First-principles data

When the band of the rock of PH2 bonded to Si (one mode per cell) at the reacting site after the step PH3(g) → PH2* + H* (at two neighbouring top atoms (bare Si and bare Si)) on H/Si(111) (H-capped everywhere but the reacting site) (1.2 nm² supercell) is calculated with GGA-PBEsol (remark: the product may have lower forms), the harmonic normal-mode frequency is 657 1/cm.